When Pd6Pt2Fe (space group C2/m) (+3% shear strain between [001] and [010]) is calculated with vdW-DF2, the density of states within about 0.2 eV of the Fermi energy is 1.085 states/eV per atom, the spin polarization near EF is -11.57 % and the highest spin magnetic moment among all atomic sites is 3.149 Bohr magnetons.

When Pt3V (space group Pm-3m) (+3% biaxial strain in the (001) plane, other dimensions held) is calculated with r²SCAN-L, the density of states within about 0.2 eV of the Fermi energy is 1.101 states/eV per atom, the spin polarization near EF is 61.20 %, the highest spin magnetic moment among all atomic sites is 1.623 Bohr magnetons, the total energy per atom referenced to zero strain is 36.61 meV/atom and the mean in-plane stress (negative in compression) is 12.62 GPa. As measured, unstrained Pt3V (phase not stated) has an ordered moment of 1 μB (for V, 1.7 K, atomically ordered).

We ran DFT-PBEsol on Sn2Ag6Ca (space group P4/mmm) (on the lattice of SrAg6Sn2) and found that its density of states within about 0.2 eV of the Fermi energy is 0.309 states/eV per atom.

We ran DFT-PBEsol on Pd2CoTi2Si4 (space group P-3m1) (+0.8% uniaxial strain along [11-20]) and found that its density of states within about 0.2 eV of the Fermi energy is 0.596 states/eV per atom, its total energy per atom referenced to zero strain is 0.341 meV/atom and its σ_uniaxial (tensile > 0) is 1.131 GPa.

When Rh5Ge (space group C2/m) (+3% biaxial strain in the (001) plane) is calculated with DFT-PBEsol, the density of states within about 0.2 eV of the Fermi energy is 1.248 states/eV per atom, the total energy per atom referenced to zero strain is 32.98 meV/atom and the mean in-plane stress (negative in compression) is 12.09 GPa.

We ran DFT-r2SCAN on InRhCe (space group P-62m) (+0.75% biaxial strain in the (0001) plane) and found that its density of states within about 0.2 eV of the Fermi energy is 1.295 states/eV per atom, its total energy per atom referenced to zero strain is 0.594 meV/atom and its mean in-plane stress (negative in compression) is 0.835 GPa.

When full-Heusler InFeCo2 is calculated with MGGAC, the density of states within about 0.2 eV of the Fermi energy is 0.785 states/eV per atom, the average Fermi velocity is 3.331 10⁵ m/s, the spin polarization near EF is -57.47 % and the highest spin magnetic moment among all atomic sites is 3.071 Bohr magnetons.

When NiRuCu3 (space group Imm2) (+2.25% shear strain between [010] and [100]) is calculated with r²SCAN+rVV10, the density of states within about 0.2 eV of the Fermi energy is 0.880 states/eV per atom.

We ran DFT-r2SCAN on A15 V3Pd (space group Pm-3n) (+3.38% shear strain between [001] and [110]) and found that its density of states within about 0.2 eV of the Fermi energy is 1.492 states/eV per atom, its total energy per atom referenced to zero strain is 3.297 meV/atom and its shear stress σs is 2.339 GPa.

We ran optB88-vdW on rutile-type ruthenium oxide (-3% biaxial strain in the (001) plane, other dimensions held) and found that its density of states within about 0.2 eV of the Fermi energy is 0.539 states/eV per atom, its total energy per atom referenced to zero strain is 35.43 meV/atom and its mean in-plane stress (negative in compression) is -18.90 GPa.

When AgHg3 (space group Pmm2) is calculated with DFT-PBEsol, the density of states within about 0.2 eV of the Fermi energy is 0.274 states/eV per atom, the average Fermi velocity is 11.02 10⁵ m/s, the Hill shear modulus is 5.06 GPa, the Hill-averaged Young's modulus is 14.73 GPa, the VRH Poisson's ratio is 0.455 and the polycrystalline longitudinal sound velocity is 2.072 km/s.

We ran DFT-PBEsol on RbGeO (space group I4/mmm) and found that its density of states within about 0.2 eV of the Fermi energy is 0.175 states/eV per atom.

We ran DFT-PBEsol on Al5N3As2 (space group R3m) (remark: doubtful: this method may have relaxed the cell to another structure than the given one) and found that its density of states within about 0.2 eV of the Fermi energy is 0.294 states/eV per atom.

We ran SOGGA on AuZn5Ga4 (space group R-3m) and found that its density of states within about 0.2 eV of the Fermi energy is 0.300 states/eV per atom.

We ran PBEsol+SOC on Cu7Fe (space group I4/mmm) (on the lattice of FePd7) and found that its density of states within about 0.2 eV of the Fermi energy is 0.704 states/eV per atom, its highest spin magnetic moment among all atomic sites is 3.003 Bohr magnetons and its maximum absolute local orbital moment is 0.109 Bohr magnetons.

We ran DFT-PBEsol on In3AgNiRh (space group Amm2) and found that its density of states within about 0.2 eV of the Fermi energy is 0.427 states/eV per atom.

When Cu4Ir (space group Immm) (on the lattice of IrNi4) is calculated with DFT-PBEsol, the density of states within about 0.2 eV of the Fermi energy is 0.673 states/eV per atom.

When V2ZnSe4 (space group C2/m) (+0.5% biaxial strain in the (001) plane) is calculated with DFT-PBEsol, the density of states within about 0.2 eV of the Fermi energy is 0.503 states/eV per atom, the total energy per atom referenced to zero strain is 0.290 meV/atom and the mean in-plane stress (negative in compression) is 0.706 GPa.

When VGe2 (space group Fddd) is calculated with DFT-r2SCAN, the density of states within about 0.2 eV of the Fermi energy is 0.629 states/eV per atom, the Hill shear modulus is 89.83 GPa, the Hill-averaged Young's modulus is 222.3 GPa, the VRH Poisson's ratio is 0.237, the polycrystalline longitudinal sound velocity is 5.904 km/s and the transverse sound velocity vt of the polycrystalline aggregate is 3.465 km/s.

We ran DFT-r2SCAN on GdH3 (space group P63/mmc) and found that its density of states within about 0.2 eV of the Fermi energy is 0.022 states/eV per atom, its spin polarization near EF is 86.99 % and its highest spin magnetic moment among all atomic sites is 6.772 Bohr magnetons.

When CoNbHfSi2 (space group I-4m2) is calculated with DFT-r2SCAN, the density of states within about 0.2 eV of the Fermi energy is 1.058 states/eV per atom.

When LaHg5Sr4 (space group P4/mmm) is calculated with DFT-HSE06, the density of states within about 0.2 eV of the Fermi energy is 0.641 states/eV per atom.

When In2Au3Pd2 (space group C2/m) is calculated with PBEsol+SOC, the density of states within about 0.2 eV of the Fermi energy is 0.295 states/eV per atom.

We ran DFT-r2SCAN on TiZr2CN2 (space group P3m1) (+3.6% shear strain between [0001] and [1-100]) and found that its density of states within about 0.2 eV of the Fermi energy is 0.312 states/eV per atom, its total energy per atom referenced to zero strain is 8.637 meV/atom and its shear stress σs is 6.559 GPa.

We ran DFT-PBEsol on SnInFe6 (space group P4/mmm) and found that its density of states within about 0.2 eV of the Fermi energy is 0.917 states/eV per atom, its spin polarization near EF is -44.06 %, its highest spin magnetic moment among all atomic sites is 2.510 Bohr magnetons, its magneto-crystalline anisotropy energy per atom (positive values indicate an easy axis) is 0.026 meV/atom, its Ku is 0.318 MJ/m³ and its element-resolved orbital moment for the most magnetic element is 0.074 Bohr magnetons.

When InVNbC (space group P-3m1) is calculated with DFT-r2SCAN, the density of states within about 0.2 eV of the Fermi energy is 0.595 states/eV per atom, the Hill shear modulus is 100.6 GPa, the Hill-averaged Young's modulus is 249.0 GPa, the elastic stiffness c11 is 285.9 GPa, the elastic stiffness c12 is 76.75 GPa and the elastic stiffness c13 is 106.0 GPa.

When Nb8Cr (space group I4/mmm) is calculated with HSE12s, the density of states within about 0.2 eV of the Fermi energy is 1.135 states/eV per atom.

When Nb2W5 (space group R-3m) (-1% biaxial strain in the (11-20) plane) is calculated with DFT-r2SCAN, the density of states within about 0.2 eV of the Fermi energy is 0.389 states/eV per atom, the total energy per atom referenced to zero strain is 4.823 meV/atom and the mean in-plane stress (negative in compression) is -4.647 GPa.

When Co3MoSi5 (space group P3m1) is calculated with DFT (LDA), the density of states within about 0.2 eV of the Fermi energy is 0.233 states/eV per atom.

We ran DFT-HSE06 on Cu3Mo4 (space group Fmmm) (+2.4% uniaxial strain along [001]) and found that its density of states within about 0.2 eV of the Fermi energy is 0.582 states/eV per atom.

When Ti2HfN2 (space group Immm) is calculated with DFT-PBEsol, the density of states within about 0.2 eV of the Fermi energy is 0.386 states/eV per atom, the Hill shear modulus is 141.6 GPa, the Hill-averaged Young's modulus is 347.8 GPa, the VRH Poisson's ratio is 0.228, the polycrystalline longitudinal sound velocity is 6.958 km/s and the transverse sound velocity vt of the polycrystalline aggregate is 4.128 km/s.

When PdTiGe (space group P-6m2) is calculated with DFT-PBEsol, the density of states within about 0.2 eV of the Fermi energy is 0.552 states/eV per atom, the average Fermi velocity is 3.490 10⁵ m/s, the Hill shear modulus is 65.98 GPa, the Hill-averaged Young's modulus is 174.7 GPa, the energy relative to the Pnma phase is 73.28 meV/atom and the VRH Poisson's ratio is 0.324.